DFT results

| crystal | symmetry | functional | N(E) within ~0.2 eV of E_F [states/eV per atom] | polycrystalline shear modulus in the Voigt-Reuss-Hill approximation [GPa] | Young's modulus E in the Hill approximation [GPa] | Poisson's ratio (Voigt–Reuss–Hill average) | isotropic aggregate V_P [km/s] | polycrystalline transverse sound velocity [km/s] |
|---|---|---|---|---|---|---|---|---|
| MoCo | #62 | r²SCAN | 1.101 | 105.5 | 280.3 | 0.329 | 6.398 | 3.232 |